With r²SCAN+rVV10, we obtain for F-43m ZnTe(111)A on I222 Ag2BaSnSe4(010), fit 2 a work of separation of 0.751 J/m², a shortest distance across of 2.43 Å and an interface dipole of 0.0107 eV.

With r²SCAN+rVV10, we obtain for cubic Y2Ti2O7 (110) covered by cubic BaSnO3 (110) a work of separation of 1.44 J/m², a shortest distance across of 1.81 Å and an interface dipole of 0.498 eV.

With r²SCAN+rVV10, we obtain for W (110)/corundum-structured Al2O3 (01−12) (remark: this method failed a lab check: a work of adhesion's change between two substrates) a work of separation of 2.10 J/m², a work of adhesion (at most twice the metal's surface energy) of 2.10 J/m² and a contact angle of 118 degrees.

With r²SCAN+rVV10, we obtain for cubic ZnS (100) covered by monoclinic TaTe2 (20-1) (remark: this method failed a lab check: work of separation) a work of separation of 0.323 J/m².

Calculations on rhombohedral AlF3 (0001) covered by hexagonal BN (0001), lattice match 2 with r²SCAN+rVV10 yield a work of separation of 0.238 J/m², a shortest distance across of 2.78 Å and an interface dipole of -0.0292 eV.

With r²SCAN+rVV10, we obtain for I41/amd ScVO4(100) on P42/mnm SnO2(110) a work of separation of 1.60 J/m², a shortest distance across of 2.00 Å and an interface dipole of -0.412 eV.

Calculations on P42/mnm SnO2(101) on Pbam Ca2SnO4(010), fit 3 with r²SCAN+rVV10 yield a work of separation of 1.48 J/m², a shortest distance across of 2.05 Å and an interface dipole of 2.36 eV.

With r²SCAN+rVV10, we obtain for Fm-3m RbCl(100) on Cmcm InBr(010) a work of separation of 0.235 J/m², a shortest distance across of 3.40 Å and an interface dipole of -0.487 eV.

With r²SCAN+rVV10, we obtain for cubic AlAs (110) covered by tetragonal SrCu2O2 (100) a work of separation of 1.15 J/m², a shortest distance across of 1.76 Å and an interface dipole of -1.87 eV.

Calculations on monoclinic NbSb2 (20-1) covered by face-centered cubic Pt (111) with r²SCAN+rVV10 yield a work of separation of 2.99 J/m², a shortest distance across of 2.53 Å and a contact potential of 1.01 eV.

Calculations on cubic CdS (110) covered by cubic SrS (100) with r²SCAN+rVV10 yield a work of separation of 0.443 J/m², a shortest distance across of 2.70 Å and an interface dipole of -1.25 eV.

With r²SCAN+rVV10, we obtain for P-Ti3AlC (100) covered by hexagonal WC (10-10) a work of separation of 4.41 J/m², a shortest distance across of 2.21 Å and a contact potential of 1.57 eV.